{"compound": "Mg3BiSb", "space_group": "P3m1", "method": "r2SCAN+rVV10", "mean atoms-in-molecules (AIM) charge on Mg [e]": 1.56, "mean atoms-in-molecules (AIM) charge on Bi [e]": -2.29, "mean atoms-in-molecules (AIM) charge on Sb [e]": -2.38}
{"compound": "B2 Mn4 Zr1", "space_group": "Cmmm", "method": "DFT (r2SCAN)", "mean atoms-in-molecules (AIM) charge on Zr [e]": 1.71, "mean atoms-in-molecules (AIM) charge on Mn [e]": 0.14, "mean atoms-in-molecules (AIM) charge on B [e]": -1.13}